formula  system  theory  remark  result
gaseous Se(NMe2)(OH)  name: (dimethylamido)(hydroxo)selenium  binary-encounter-Bethe (BEB) theory on G0W0 levels//ωB97X-D3(BJ)  not checked against measurements  total electron impact ionisation cross-section at 10 eV 0.347 Å²; total electron impact ionisation cross-section at 12 eV 1.08 Å²; total electron impact ionisation cross-section at 15 eV 2.51 Å²; total electron impact ionisation cross-section at 20 eV 5.62 Å²; total electron impact ionisation cross-section at 30 eV 10.2 Å²; total electron impact ionisation cross-section at 50 eV 13.9 Å²
gaseous InH2(OMe)  name: dihydrido(methoxo)indium  binary-encounter-Bethe (BEB) theory on G0W0 levels//ωB97X-D3(BJ)  not checked against measurements  total electron impact ionisation cross-section at 10 eV 0.0125 Å²; total electron impact ionisation cross-section at 12 eV 0.482 Å²; total electron impact ionisation cross-section at 15 eV 1.54 Å²; total electron impact ionisation cross-section at 20 eV 3.71 Å²; total electron impact ionisation cross-section at 30 eV 6.73 Å²; total electron impact ionisation cross-section at 50 eV 9.46 Å²
gaseous ScOF  name: fluorooxoscandium  binary-encounter-Bethe (BEB) theory on Hartree-Fock orbitals with an ωB97M-V threshold  not checked against measurements  total electron impact ionisation cross-section at 10 eV 0.00152 Å²; total electron impact ionisation cross-section at 12 eV 0.310 Å²; total electron impact ionisation cross-section at 15 eV 1.01 Å²
gaseous S(NEtMe)2  name: bis(ethylmethylamido)sulfur  binary-encounter-Bethe (BEB) theory on G0W0 levels//ωB97X-D3(BJ)  not checked against measurements  total electron impact ionisation cross-section at 10 eV 0.657 Å²; total electron impact ionisation cross-section at 12 eV 1.68 Å²; total electron impact ionisation cross-section at 15 eV 4.24 Å²; total electron impact ionisation cross-section at 20 eV 10.1 Å²; total electron impact ionisation cross-section at 30 eV 18.7 Å²; total electron impact ionisation cross-section at 50 eV 25.6 Å²
gaseous SePhCl  name: chloro(phenyl)selenium  binary-encounter-Bethe (BEB) theory on G0W0 levels//ωB97X-D3(BJ)  not checked against measurements  total electron impact ionisation cross-section at 10 eV 0.377 Å²; total electron impact ionisation cross-section at 12 eV 1.57 Å²; total electron impact ionisation cross-section at 15 eV 4.27 Å²; total electron impact ionisation cross-section at 20 eV 9.11 Å²; total electron impact ionisation cross-section at 30 eV 15.8 Å²; total electron impact ionisation cross-section at 50 eV 20.9 Å²
gaseous GeHFCl  name: chlorofluorogermyl radical  binary-encounter-Bethe (BEB) theory on G0W0 levels//ωB97X-D3(BJ)  not checked against measurements  total electron impact ionisation cross-section at 10 eV 0.0100 Å²; total electron impact ionisation cross-section at 12 eV 0.174 Å²; total electron impact ionisation cross-section at 15 eV 0.950 Å²; total electron impact ionisation cross-section at 20 eV 2.75 Å²; total electron impact ionisation cross-section at 30 eV 5.34 Å²; total electron impact ionisation cross-section at 50 eV 7.46 Å²